First-principles data

SrMg2H6 in P-31m, Au substituting for Mg, 1 in 6 by GGA-PBEsol => energy of substitution 1.87 eV
monoclinic SrIn2I4 in #12, (100) surface plane, 6.1 Å thin film by mBEEF => IP 6.11 eV
tetragonal WAl3 in #139 by r2SCAN meta-GGA => theoretical band gap 0.00 eV
Ni2Cu7 in P-31m by BEEF-vdW => average DOS within approximately ±0.4 eV of the Fermi level 0.552 states/eV per atom
CaCoNi2Ga4 in R-3m, (11-20) surface, 8.0 Å film by r2SCAN meta-GGA => work function 4.22 eV
BaSrPtO3 in C2/m, (100) surface, 19.4 Å film by AM05 => IP 1.59 eV
tetragonal ordered Ba0.8Sr0.2Zn in #123, (110) surface plane, 11.2 Å thin film by r2SCAN meta-GGA => work function 2.53 eV
cubic Co2FeGe in #221 by PET-OMat-S (machine-learned potential) => bulk modulus B 164 GPa
hexagonal aluminum oxide (Al2O3) in #194, neutral aluminum vacancy (6-fold site), 40-atom supercell by GAM => theoretical largest eigenvalue gap in the neighborhood of the Fermi level 4.046 eV, theoretical gap between the highest occupied and lowest unoccupied levels 0.000 eV; vs experiment: undoped Al2O3 (phase not stated): band gap 8.85 eV (perpendicular orientation)
RuI3 in P-31m by r2SCAN meta-GGA => net magnetic moment μ 0.25 μB per atom
triclinic Na4Zr2Ge4SO13 in #1 by HSE06 hybrid DFT => cell length a 5.635 Å, lattice constant b 6.836 Å, lattice parameter c 9.591 Å
orthorhombic MgHf2In3 in #65, (100) surface plane, 6.2 Å thin film by r2SCAN meta-GGA => mean nearest-neighbour distance 3.030 Å, slab thickness d between the centres of the outermost atoms 4.704 Å, shortest nearest-neighbor distance 2.969 Å
cubic RuPdAs in #216, neutral arsenic self-interstitial, 48-atom cell, μ_i = μ_i(pure element) by PET-MAD-S 1.6 (machine-learned potential) => defect formation energy 1.95 eV
hexagonal BaAuO2 in #194, nitrogen dopant on an oxygen site, sublattice concentration 1/16 by r2SCAN meta-GGA => cell length a 4.231 Å, lattice parameter c 12.04 Å, ⟨d_NN⟩ at the dopant site 1.812 Å, ΔV_atom/V_atom 0.300 %
Pd7Au3 in C2/m by MACE-MPA-0 (machine-learned potential) => bulk modulus B 144 GPa
orthorhombic Ba2SrO3 in #71 by GGA-PBEsol => G_VRH 42.42 GPa, Hill Young's modulus E_H 108.4 GPa, Poisson's ratio (Voigt–Reuss–Hill average) 0.278, polycrystalline longitudinal elastic wave velocity v_l 4.854 km/s, S-wave velocity of the polycrystalline material 2.692 km/s, θ_D from elastic constants 332.2 K
orthorhombic BTO, iridium dopant on a titanium site, sublattice concentration 1/6 by r2SCAN meta-GGA => theoretical largest eigenvalue gap in the neighborhood of the Fermi level 1.209 eV, theoretical gap between the highest occupied and lowest unoccupied levels 0.195 eV; vs experiment: BaTiO3 (P4mm): band gap 3.3 eV (n-type)
monoclinic Ba2Cu2Cd2S5 in #12 by optB88-vdW => hole effective mass (harmonic mean over directions) 0.627 mₑ
tetragonal Zr4NbAu3 in #123, tungsten dopant on a niobium site, sublattice concentration 1/4 by HSE06 hybrid DFT => average DOS within approximately ±0.4 eV of the Fermi level 0.875 states/eV per atom
cubic IrAsTe in #198, (001) surface plane, 9.2 Å thin film by HSE06 hybrid DFT => IP 5.15 eV
rhombohedral ZrNb4VN6 in #146 by r2SCAN meta-GGA => average DOS within approximately ±0.4 eV of the Fermi level 0.313 states/eV per atom
orthorhombic CoNiGeSi in #25, (110) surface plane, 8.9 Å thin film by GGA-PBEsol => work function 4.85 eV
tetragonal Mg3La4Y in #123, barium dopant on a lanthanum site (13-fold site), sublattice concentration 1/16 by r²SCAN+D3(BJ)-ATM+SOC (remark: doubtful: it includes the strain energy of another functional's geometry) => energy of substitution 0.56 eV
MgMnSi in P4/nmm, (100) surface, 5.7 Å film by GGA-PBEsol => net magnetic moment μ 0.77 μB per atom
PbBiAsO5 in P-1 by GGA-PBEsol => mean high-frequency relative permittivity 4.765, isotropically averaged refractive index n(λ → ∞) 2.183
K2NiF4-type C2S in #139, tungsten dopant on a calcium site, sublattice concentration 1/10 by HSE06 hybrid DFT => theoretical largest eigenvalue gap in the neighborhood of the Fermi level 2.759 eV, theoretical gap between the highest occupied and lowest unoccupied levels 1.285 eV, total spin magnetic moment of the cell 2 μB, maximum site-projected spin moment 1.500 μB
ZrV3Mo2N6 in P3m1, neutral Zr vacancy, 48-atom cell by r2SCAN meta-GGA => mean outward displacement of first-shell atoms from the defect site 0.000 Å, maximum displacement of a host atom from its unrelaxed position 0.179 Å
Na3CrO4, (100)-cut slab, ≈10-Å-thick layer, indices in the ordered crystal's lattice basis by HSE06 hybrid DFT => net magnetic moment μ 0.12 μB per atom
orthorhombic Rh5Al in #65 by HSE06 hybrid DFT (remark: doubtful: it includes the strain energy of another functional's geometry) => heat of formation -0.40 eV atom⁻¹
karrooite (MgTi2O5) in Cmcm, Cu substituting for Ti, 12.5% Cu by HSE06 hybrid DFT => theoretical largest eigenvalue gap in the neighborhood of the Fermi level 2.000 eV, theoretical gap between the highest occupied and lowest unoccupied levels 1.620 eV, total spin magnetic moment of the cell 1 μB, maximum site-projected spin moment 0.731 μB; vs experiment: undoped MgTi2O5 (Cmcm): band gap 3.6 eV (298 K)
tetragonal MnRh2Sb, iron dopant on a manganese site, sublattice concentration 1/8 by GGA-PBEsol => average DOS within approximately ±0.4 eV of the Fermi level 0.500 states/eV per atom, spin polarization near E_F -2.04 %, total spin magnetic moment of the cell 32.28 μB, maximum site-projected spin moment 3.679 μB
trigonal La3P2S in #164, neutral phosphorus-on-sulfur antisite, 54-atom cell, μ_i = μ_i(pure element) by DFT-LDA (remark: doubtful: it includes the strain energy of another functional's geometry) => defect formation energy 1.51 eV